First-principles data

formula	space group	system	functional	remark	result
CoNiCu2	P3m1, #156	neutral missing Ni atom, 36 atoms per supercell	DFT-PBEsol	doubtful	net spin magnetization integrated over the cell 19.65 μ_B
NiPt (001) surface	I41/amd, #141	7.6 Å thick film	DFT-HSE06	doubtful: it includes the strain energy of another functional's geometry	E_surf 1.75 J m⁻²
NbSi3C4	Pm, #6	substitutional Ge on the C site (site 1 of 8), 1 of 16 replaced	DFT-r2SCAN	-	a 5.592 Å; unit-cell edge length b 3.135 Å; unit-cell parameter c 10.64 Å; doped-site bond distance d_avg, averaged over the 4 nearest neighbours 2.391 Å; change in average atomic volume 3.104 %
BaEr2NiO5	Immm, #71	-	v2-sregTM	-	theoretical VBM–CBM gap 0.00 eV
Ti5MoC6 (010) surface	C2/m, #12	9.1 Å thick film	DFT-PBEsol	-	work function Φ 3.73 eV
MoMnFeAl	P4mm, #99	substitutional vanadium on the Mn site, 1 of 8 replaced	DFT-r2SCAN	-	electronic density of states near the Fermi level (within about 0.4 eV) 0.534 states/eV per atom
MgMnSTe	Pmc21, #26	-	DFT-PBEsol	-	net magnetic moment μ 1.25 μB/atom
RuRhPtAl3	Amm2, #38	-	DFT-r2SCAN	-	a 3.089 Å; unit-cell edge length b 4.175 Å; unit-cell parameter c 12.55 Å; crystal density 9.847 g/cm³; mean nearest-neighbor separation 2.577 Å; shortest interatomic distance d_min 2.561 Å